Simulation summary

[DFT-r2SCAN] Ta2N in P-31m, Ca solute, element-rich limits at μ_i = μ_i(pure element) or where a vacancy formation energy reaches zero, other compounds neglected (remark: this method missed its lab check): activation energy for Ta-vacancy-mediated diffusion at equilibrium under Ta-rich conditions, referenced to the most stable site = 6.21 eV, equilibrium activation energy for diffusion by the Ta vacancy mechanism, relative to its most stable site (N-rich limit) = 4.67 eV